Calculated properties

Task: estimate the LDA result for antipolar Pbca Hf₀.₅Zr₀.₅O₂ co-doped with 6.25% Y and 3.12% Ge on the cation sublattice and charge-compensated by 1.56% vacancies on the O sublattice (fully relaxed Zr₁₅Hf₁₄Y₂GeO₆₃ supercell, one special quasi-random structure) (remark: not checked against measurements).
Answer: short lattice constant of the pseudocubic cell 4.990 angstrom, pseudocubic lattice parameter bpc, with apc ≤ bpc ≤ cpc 5.017 angstrom and largest pseudocubic lattice parameter 5.198 angstrom

Q: What does r2SCAN + Landauer transport give for the fcc Cu(111) / about 10 Å of melt-quenched Ta2ON / fcc Cu(111) junction (the lowest in energy of 3 small samples, listed from the bottom up, close-packed rows parallel, the two leads twinned) (remark: this method missed its lab check on sharp joins of pure metals; a learned potential made the glass)?
A: The Sharvin-corrected specific resistance is 4.70 fΩ m², the average electron reflection coefficient is 84.0 % and the Landauer conductance divided by cross-sectional area is 0.1788 ×10¹⁵ S/m².

Q: What does ωB97X-D3(BJ) give for the gas-phase oxidative addition Ru(PhEt) + SiH2Cl2 → Ru(SiH2Cl)(PhEt)Cl (PhEt: ethylbenzene)?
A: The d(Si–Cl) of the reacting bond in the second reactant is 2.04 angstrom, the BO_Mayer(Si–Cl) of the reacting bond in reactant 2 is 1.18 and the charge on the silicon centre in the second reactant by Hirshfeld partitioning is 0.35 e.

Task: estimate the LAK on r2SCAN geometries result for an O atom (bonded to 3 Ga and 1 Zn; 2.39 Å from the defect) at an O vacancy (charge 0; the missing O was bonded to 3 Ga; nearest metals Ga at 1.5 Å, Ga at 1.7 Å, Ga at 2.3 Å, Ga at 3.1 Å and Zn at 3.1 Å) in In-Ga-Zn oxide (amorphous, 1:4:1 metal atomic ratio) (remark: such values missed their lab check; a learned potential made the glass; the sign means little, as η is near 1).
Answer: nuclear quadrupole coupling constant C_Q of ¹⁷O 3.11 MHz

Q: What does rev-vdW-DF2//r2SCAN+rVV10 give for O/m-ZrO₂(001) (bare surface) (0.93/nm² coverage) (remark: not checked against measurements; the surface is metastable, as it has a lower form)?
A: The adsorption energy, negative when adsorption is favourable is -3.25 eV and the adsorption energy referenced to half a gas-phase O₂ molecule is -0.17 eV.

Task: estimate the HSE06 on r2SCAN geometries result for a Ga atom (bonded to 4 O; 3.74 Å from the defect) at an O vacancy (charge 0; the missing O was bonded to 1 Ga and 2 Zn; nearest metals Ga at 1.6 Å, Zn at 1.6 Å, Zn at 2.8 Å, Zn at 3.0 Å and Zn at 3.3 Å) in In-Ga-Zn oxide (amorphous, 2:1:1 metal atomic ratio) (remark: such values missed their lab check; a learned potential made the glass).
Answer: ⁷¹Ga quadrupole coupling C_Q (eQV_zz/h) -7.9 MHz

Q: What does HISS give for substitutional Cl on the O site in amorphous Ga-Zn-O (Ga:Zn = 1:1) (3-fold O site, pre-defect distances 1.84/1.89 Å to Ga and 1.91 Å to Zn) (remark: a learned potential made the glass; not checked against measurements; one site in one model; includes a lasting rearrangement of the glass)?
A: The (-/+) defect level below the bottom of the conduction band is 0.42 eV.

Task: estimate the transition-state theory on rev-vdW-DF2//r2SCAN+rVV10 result for the reaction Ru(cymene)(chd) → C16H21Ru* + H* (by C-H scission; Ru(cymene)(chd) = (1,3-cyclohexadiene)(p-cymene)ruthenium) on Cu₂O(100) model of the Cu native oxide, with 5.6 bridging OH sites per nm² (1.43 nm² supercell, gas pressure 10 Pa) (remark: this method missed its lab check on sticking probabilities; a lower path may exist; crowded by its periodic images; with estimated vibrations).
Answer: log10 of the forward rate constant from the adsorbed state (s⁻¹) at 250 °C -2.8

Task: estimate the r²SCAN result for a Ga atom (with a share of the trapped electrons; neighbours O at 1.88, 1.88 and 1.97 Å; nearest metal Zn at 2.51 Å; 1.41 Å from the defect) at an O vacancy (charge 0; the missing O was bonded to 2 Ga and 1 Zn; nearest metals Ga at 1.4 Å, Zn at 1.4 Å, Ga at 2.1 Å, Zn at 3.5 Å and Zn at 3.6 Å) in a-InGaZnO₄ (cooling rate 3 K/ps) (remark: a learned potential made the glass).
Answer: change in atomic-sphere s occupancy Δns (same atom, with the defect minus without) 0.10

Task: estimate the HSE06 on r2SCAN+rVV10 geometries result for the 180° domain boundary on (21-30) in wurtzite GaN (IDB* structure, kink-kink separation 2.5 cells, kink-mediated wall motion using the existing kinks, ε_biax = +3% (⊥ polar axis)) (remark: not checked against measurements; small changes of the gap are unreliable).
Answer: computed bandgap energy (of a single domain, on the supercell's k-mesh) 2.80 eV, computed bandgap energy (with the walls, on the supercell's k-mesh) 2.77 eV, ΔEv (relative to single domain) 0.03 eV and conduction band edge energy referenced to the single-domain conduction band edge 0.01 eV

Task: estimate the optB88-vdW//rev-vdW-DF2 result for the reaction Hf(NH)I2* → HfNI2* + H* on Hf/N-terminated HfN(100) (remark: the same calculation in rev-vdW-DF2 missed its lab check; the program warned about an electronic state; the barrier may be too low, as DFT didn't follow the whole path).
Answer: transition-state energy relative to the adsorbed reactant 0.96 eV

Task: estimate the optB88-vdW//rev-vdW-DF2 result for the reaction SiH3I* → SiH3* + I* on Si-terminated ZrSi2(021) (axes c < a < b) (remark: the same calculation in rev-vdW-DF2 missed its lab check).
Answer: transition-state energy relative to the adsorbed reactant 0.04 eV and apparent activation energy relative to the gas-phase reactant -0.55 eV

Task: estimate the r2SCAN on r2SCAN+rVV10 geometries result for a C atom (in CO; bonded to O, and to 3 Ru of the surface; one of 2 alike) of reacted Cr(CO)6 (split into C4CrO4 (on Ru) and 2 × CO (on Ru)) on adsorbate-free Ru(0001) (adsorption density 0.99 nm⁻²) (remark: other products may be lower).
Answer: net Bader charge of the carbon atom in the ground state 0.64 e, final-state partial charge on C from Bader analysis, including the charge of the core hole -0.04 e and ΔN_Bader of the adsorbate (core-hole state minus ground state, overestimates charge transfer) 1.16

Q: What does PBE0-D3(BJ)//ωB97X-D3(BJ) give for gaseous NH2I (name: iodoamine)?
A: The ionization energy without geometry relaxation is 9.23 eV.

Task: estimate the DD-RSH-CAM result for Ta on C's site in 3C-SiC (space group F-43m) (remark: a further charge may be stable).
Answer: most positive stable charge state 3 e and lower end of the stable charge-state range 0.00 e

Q: What does scalar-relativistic r2SCAN give for the He–Sr pair (neutral atoms, isolated) (lowest-energy state found, μ > 0 for Sr(δ+) polarity)?
A: The dipole moment μ at an interatomic distance of 0.3 Å is 0.64 D, the dipole moment μ at an interatomic distance of 0.35 Å is 0.55 D, the dipole moment μ at an interatomic distance of 0.4 Å is 0.33 D, the dipole moment μ at an interatomic distance of 0.45 Å is 0.23 D, the dipole moment μ at an interatomic distance of 0.5 Å is 0.33 D and the dipole moment μ at an interatomic distance of 0.6 Å is 1.44 D.

Task: estimate the RPBE ΔSCF on r2SCAN+rVV10 geometries result for an F atom (bonded to N; one of 3 alike) of intact adsorbed NF3 on bare (110) face of RuAl (adsorption density 1.00 nm⁻²) (remark: its lab check passed, but had no case like this; at best metastable, as a reacted form is lower).
Answer: F 1s BE (vs. EF, one-point calibration to experiment) 685.12 eV

Task: estimate the r²SCAN result for As substituting for Hf in monoclinic HfO₂.
Answer: shortest As–O bond length, q = +1 1.82 angstrom, off-center distance of the As dopant, charge state +1 0.26 angstrom, shortest As–O bond length, q = -1 1.82 angstrom and off-center distance of the As dopant, charge state -1 0.39 angstrom

Task: estimate the ωB97M-V//ωB97X-D3(BJ) result for the gas-phase dissociative ionization e⁻ + GeF(dmamp) → Ge(dmamp)⁺ + F + 2 e⁻ (dmamp: 1-dimethylamino-2-methyl-2-propoxo) (remark: not checked against measurements).
Answer: thermochemical threshold Eth(0 K) 10.89 eV

Task: estimate the RPBE result for a He interstitial defect in cubic Ni (space group No. 225) (FM state, most stable position, He 4-fold coordinated to Ni).
Answer: QTAIM atomic charge q(He) -0.12 e, Bader atomic volume of helium 3.6 Å³, He site moment, m(He) 0.01 μB and total magnetic moment change ΔM with respect to the pristine host -0.5 μB

Task: estimate the r2SCAN on HSE06 geometries result for C substituting for Al in corundum (Al₂O₃) (charge +2, spin 1/2, about C1 symmetry, nucleus: C with 3 O at 1.29 to 1.30 Å, part of the defect, 2.85 Å from the atom with the most spin) (remark: in a test radical the isotropic part was over 25% off the all-electron value).
Answer: ¹³C isotropic hyperfine parameter a_iso -0.07 MHz and dipolar part of the ¹³C hyperfine interaction, (A∥ − A_iso)/2 0.70 MHz

Task: estimate the LAK on r2SCAN geometries result for crystalline InGaZnO₄ (R3m) containing 7.7×10²⁰ cm⁻³ of substitutional Ge on 6.25% of the In positions (crystal with separate Ga and Zn layers, neutral dopants in a periodic supercell, undoped r2SCAN lattice parameters, without SOC) (remark: not checked against measurements).
Answer: band velocity at the Fermi surface normalized to the undoped band's (corrected for the dopant array's band folding) 0.99, Fermi-surface spectral weight of the unfolded band 97 %, Ge contribution to the band at the Fermi level 2.5 % and host band weight on the substitution site before doping (at the Fermi surface) 1.8 %

Task: estimate the B3LYP-D4/C-PCM with no outer waters result for [Sb(C₄H₄O₆)(OH)(H₂O)]⁰(aq) (seesaw, singlet, ligand bound by 1 alcohol O and 1 carboxyl O, protonated at alcohol O and carboxyl O; ligand, in any protonation state: L-tartrate).
Answer: r(O–H) for the most positive H 0.972 angstrom, zero-point energy 340.6 kJ mol⁻¹ and coordination number of Sb 4

Q: What does ωB97M-V/C-PCM//B3LYP-D4 give for OH⁻-induced splitting of VO(OH)₂-OVO(OH)₂ (V₂O₅ model cluster) at its V–O bond under aqueous conditions (1 M etchant, +3 explicit H2O, hydrolytic cleavage) (remark: this method missed its lab check; the metal has fewer neighbors than in many solids, so may react far more easily than its film; the metal may hold too few waters; ωB97M-V's barriers on metals are below measured ones; forms with a further bridge, which can be much lower, were left out)?
A: The activation free energy at 25 °C (largest rise from the reactants or any earlier minimum) is 35.5 kJ mol⁻¹ and the log10 of the Eyring rate constant per bond (s⁻¹) at 25 °C and 1 M etchant is 6.6.